First-principles data

Crystal; System; Theory; Remark; Initial-state ⟨EB(defect) − EB(no defect)⟩ for the O 1s level of the same atoms [eV]
amorphous In-Zn oxide (In:Zn = 5:1); "14 non-hydroxyl O atoms (those within 4 Å of the defect) at interstitial H (charge -1; as a hydroxyl; nearest metals In at 2.6 Å, In at 2.7 Å, In at 2.7 Å, In at 3.0 Å and In at 3.1 Å)"; r2SCAN; "not checked against measurements; a learned potential made the glass; it may ionize in a larger cell; metals trap two of the electrons, and in HSE06 such forms are almost never as stable as charge +1; includes a lasting rearrangement of the glass; without the cell's charged background, about 0.2 eV higher per unit of positive charge"; -0.02